Calculated properties

We ran transition-state theory on ωB97M-V//r2SCAN+rVV10 on the reaction Ru(dmbd)(CO)3 → Ru(dmbd)(CO)2* + CO (Ru(dmbd)(CO)3 = tricarbonyl(2,3-dimethylbutadiene)ruthenium) at a full inhibitor layer of trimethoxy(propyl)silane (bound by Si(nPr)(OMe)3 + H* → SiC5H13O2* + CH4O; 2.8 per nm²), less one molecule per cell, on amorphous SiO$_{2}$ surface with an OH density of 4.1 nm⁻² (lateral cell area 1.45 nm², under 10 Pa of gas) (remark: not checked against measurements; a spectator ligand has slipped on or left its metal; from a constrained structure, not a true saddle; one patch of a glass that a learned potential made; the products lie above the transition state; the separated products may be too high; the slab has a lower form; with estimated vibrations) and found that its log10 of the net rate per site in s⁻¹, ignoring competing reactions (150 °C) is -21.2, its log10 of the net rate per site in s⁻¹, ignoring competing reactions (250 °C) is -17.3 and its log10 of the net rate per site in s⁻¹, ignoring competing reactions (350 °C) is -14.6.

We ran r2SCAN on an O atom (bonded to 2 In and 1 Ga; 3.60 Å from the defect) at interstitial H (charge -1; as a hydroxyl; nearest metals Ga at 2.4 Å, Ga at 2.5 Å, Ga at 2.7 Å, In at 2.8 Å and Ga at 2.9 Å) in amorphous-phase InGaZnO$_{4}$ (remark: not checked against measurements; a learned potential made the glass; it may ionize in a larger cell; metals trap two of the electrons, and in HSE06 such forms are almost never as stable as charge +1; without the cell's charged background, about 0.2 eV higher per unit of positive charge; with the core hole its sign may differ) and found that its initial-state O 1s binding-energy shift (relative to its element's mean in the defect-free film) is -0.02 eV and its initial-state O 1s binding-energy shift (relative to the same atom without the defect) is 0.14 eV.